| crystal | symmetry | system | method | remark | number of singly occupied orbitals in the +1 charge state | number of singly occupied orbitals in the 0 charge state | number of singly occupied orbitals in the -1 charge state |
|---|---|---|---|---|---|---|---|
| AsF5 | I4/m | F vacancy, site 8h at 0.07 0.26 0 | r²SCAN+rVV10 with HSE06 band edges | By its imaginary polar vibration the perfect crystal would distort at 0 K, and these numbers are for the undistorted form | 0.00 | 1 | 0.00 |